First-principles data

Ti3Nb2N5 in C2/m, S substituting for N (site 3 of 3), 1 in 15 | vdW-DF-cx (remark: doubtful: it includes the strain energy of another functional's geometry) | substitution energy 2.68 eV
SiGe in Pmma, neutral germanium antisite on the silicon site (GeSi), +3% equibiaxial strain in (010) ∥ cubic {110}, supercell size: 32 atoms, μ at the Si-rich limit | DFT (LDA) (remark: doubtful: it includes the strain energy of another functional's geometry) | E_form -0.22 eV
Ge2SnSiO8 in Pmmm | PBE+D3 | ΔE_f -1.73 eV per atom
CoNi3Si8 in Pmmm, neutral Co interstitial, 24-atom cell | DFT (PBEsol) | maximum host-atom displacement Δr_max 2.603 angstrom
GeSe2 in P-3m1 | DFT (r2SCAN) | N(E) within ~0.2 eV of E_F 0.172 states/eV per atom | Fermi-surface average of v_F 3.049 10⁵ m/s
IrPt7 in Cmmm, indium incorporated on the iridium sublattice (InIr), 1-in-4 replacement | PET-MAD-S 1.6 (machine-learned potential) | substitution energy -1.87 eV
(110)-oriented BeZnO2 surface in I-42d, d_slab = 6.0 Å | DFT (LDA) | electron affinity (EA) 3.94 eV
TiPdGe in P-62m, (10-10) surface, 15.4 Å film | DFT (PBE) | surface energy 1.71 J/m2
sinoite (Si2N2O), neutral nitrogen monovacancy (VN), supercell size: 30 atoms | AM05 | net magnetic moment of the simulation cell (spin only) 1 μB | largest on-site spin moment 0.336 μB
Ge2SbAlTe5 in P3m1, neutral tellurium antisite on the aluminum site (TeAl), supercell size: 36 atoms | hybrid DFT (HSE06) (remark: doubtful: the step to a band edge, which was taken from another method's bands, may not hold here) | theoretical ε(lowest unoccupied) − ε(highest occupied) 0.000 eV
(001)-oriented ZrGeSi surface in C2/c, d_slab = 6.8 Å | DFT (PBE) (remark: doubtful: it includes the strain energy of another functional's geometry) | surface energy 1.54 J/m2
D019 Ti3Ga in P63/mmc, Mn substituting for Ti, 1 in 18 | hybrid DFT (HSE06) (remark: doubtful: the moment doesn't fit the electron count, so bands are partly filled on this k-mesh) | theoretical ε(lowest unoccupied) − ε(highest occupied) 0.000 eV | net magnetic moment of the simulation cell (spin only) 2.5 μB | largest on-site spin moment 4.041 μB